Computed values

BeSiO3 [Ibam, no. 72] was studied in r2SCAN, where its E_form equals -3.0 eV/atom.
Within HSE06, YTa3O6 [P-62m, no. 189] is found to have a calculated min. direct gap of 2.59 eV and a calculated band gap including spin-orbit coupling of 1.98 eV.
Within r2SCAN+U, BaCu6O4 [Pnna] (temperature: 300) is found to have a lattice thermal conductivity along the c axis at room temperature (BTE, r2SCAN+U) of 1.00 W/(m·K).
Within r2SCAN, CuAlTeS [Cc, no. 9] is found to have a κL along a at room temperature (BTE, r2SCAN) of 6.69 W/(m·K), a lattice thermal conductivity along the b axis at room temperature (BTE, r2SCAN) of 6.08 W/(m·K), a κL,c(300 K) from DFT (r2SCAN) + phonon BTE of 7.65 W/(m·K), a mean free path above which phonons carry half of the heat at room temperature (Boltzmann transport, r²SCAN) of 199.2 nm, an average lattice thermal conductivity κL at room temperature without isotope scattering (Boltzmann transport equation, r2SCAN) of 6.97 W/(m·K) and a four-phonon contribution to the total scattering rate of heat-carrying phonons at room temperature (BTE, r2SCAN) of 10.6 %.
the δ-lanthanum metaborate(1 0 -1) surface was studied in r2SCAN, where its surface energy equals 1.1 J/m^2.
Within r2SCAN, Sc3AlB4N2 [R-3m, no. 166] is found to have a G-modulus of 178 GPa and an E of 416 GPa.
lead hexaselenohypodiphosphate [R-3, no. 148] (temperature: 600, bands: hse06, carriers: holes, doping: 19) was studied in strained cells' levels (r2SCAN, without spin-orbit coupling), where its valence-band deformation potential equals 2.0 eV.
Within linear response in r2SCAN, Ti2MoZn [P4/mmm, no. 123] (spin-orbit: if heavy) is found to have a total EPC strength of 0.61.
Ta5Sb3As [Cm, no. 8] was studied in r2SCAN+rVV10, where its G-modulus equals 72 GPa and its E equals 180 GPa.
Within PBEsol, the La4AlS3(1 0 0) surface [Pm-3m, no. 221] is found to have a surface energy of 0.7 J/m^2.
Pt3SnO8 [P2/m, no. 10] was studied in the RPA on the rivals' mixture (on r2SCAN's orbitals), where its ΔE_RPA relative to the competing phase mixture equals 35 meV atom⁻¹.
Within perturbation theory (r2SCAN), CdTe2 [Pbca] (temperature: 600, bands: hse06, carriers: electrons, doping: 19) is found to have an electronic relative permittivity εel provided to AMSET of 12.3.
PbSnC4N2H16I4Br2 [P1] was studied in optB86b-vdW, where its mean atomic volume equals 17 Å3/atom.
Within HSE06+D3, ordered ZnTe0.5Se0.5 [I-42d, no. 122] is found to have a calculated min. direct gap of 2.37 eV, a calculated band gap including spin-orbit coupling of 2.16 eV, a mass density of 5.66 g/cm^3 and a decomposition energy (negative if stable) of 13 meV atom⁻¹. In the lab, ZnTe0.5Se0.5 (alloy, F-43m) shows a band gap of 2.12 eV and a band gap of 2.3 eV.
Within r2SCAN+rVV10, the (1 0 0) surface plane of zircon-type terbium chromate(V) is found to have an E_vac − EF of 5.0 eV.
Hg4BeTe5 [I-4, no. 82] was studied in HSE06, where its calculated band gap Eg equals 0.7 eV.
Within r2SCAN, the CaZr2N3(0001) surface [P-3m1, no. 164] is found to have an E_vac − EF of 3.2 eV.
Within r2SCAN+U, the (110) surface of NaFe2Rh3O8 [P4332] (remark: may be polar) is found to have a surface energy of 1.6 J/m^2.
Within HSE06, beryllium phosphide [I-42d, no. 122] is found to have a calculated min. direct gap of 1.39 eV.
Within r2SCAN, Ti3Ag7C2 [P-3m1, no. 164] is found to have an electrical resistivity of a square nanowire 8 nm wide at room temperature (r2SCAN) of 17.7 μΩ·cm.
Within r2SCAN, Ta4InSnB4 [P-6m2, no. 187] is found to have a mass density of 12.36 g/cm^3, a decomposition energy (negative if stable) of 214 meV atom⁻¹, a crystal binding energy relative to isolated atoms of 6.72 eV/atom and a DOS at the Fermi level of 0.34 per eV per atom.
the Y2NiGeO6(1 1 2) surface [P2_1/c, no. 14] was studied in r2SCAN+U, where its surface energy equals 1.4 J/m^2.
YTiRuO6 [P1, no. 1] was studied in r2SCAN, with HSE06's ε∞, where its εs equals 20.
Within r2SCAN, La3Co8 [Im-3m] is found to have a mean atomic volume of 16 Å3/atom.
Within r2SCAN, Y2BiGaO5 [P-6m2, no. 187] is found to have a mean atomic volume of 15 Å3/atom.
BeCo2O4 [P6_3mc, no. 186] was studied in r2SCAN+U+rVV10, where its G-modulus equals 152 GPa and its E equals 379 GPa.
HfTa2ON4 [Cmcm, no. 63] was studied in r2SCAN, where its bulk modulus equals 209 GPa.
CuAl3Se [R-3m, no. 166] was studied in PBEsol, where its G-modulus equals 21 GPa and its E equals 53 GPa.
Within Ziman's formula (on r2SCAN's electron-phonon coupling, with PBEsol's spin-orbit correction), TaNbC [P3m1] (spin-orbit: if heavy) is found to have a r2SCAN phonon-limited temperature coefficient of resistivity α at room temperature with any correction for spin-orbit coupling of 0.417 % per K.
PaOs2 [Fd-3m] was studied in r2SCAN, where its mean atomic volume equals 18 Å3/atom.
Within r2SCAN+rVV10, SrMg2As2 [P-3m1] is found to have a mean atomic volume of 25 Å3/atom.
silica [P4_122, no. 91] was studied in r2SCAN, where its E_form equals -3.0 eV/atom. As measured, SiO2 (α-quartz, P3121) has a formation enthalpy of -217 kcal/mol (298 K).